Relaxed structures from a DFT study of an ordered alloy with Al on 1 of 16 Si sites in Si (Fd-3m); neutral Si15Al cell of symmetry F-43m, in shear on (111) along [11-2]

They can include metastable forms, forms that only their symmetry keeps from distorting, and reference structures, such as a clean host or a free molecule. Many lattices were held, and may come from another functional.

The crystal with its guest (Si15Al), relaxed in r2SCAN with the lattice free:
{"group": "R3m", "cell": {"a": 7.738, "c": 18.953}, "sites": [["Al", "3a", 0, 0, 0], ["Si", "3a", 0, 0, 0.375], ["Si", "3a", 0, 0, 0.5], ["Si", "3a", 0, 0, 0.8726], ["Si", "9b", 0.0011, 0.5006, 0.4997], ["Si", "9b", 0.0065, 0.5032, 0.3758], ["Si", "9b", 0.1667, 0.3334, 0.2083], ["Si", "9b", 0.1672, 0.3344, 0.3336]]}
